Calculated properties

Ag7Zn2InSb2 [Cmmm] by DFT-r2SCAN => mean net atomic charge of Ag from Bader analysis -0.10 e, mean net atomic charge of Zn from Bader analysis 0.32 e, mean net atomic charge of In from Bader analysis 0.45 e, mean net atomic charge of Sb from Bader analysis -0.18 e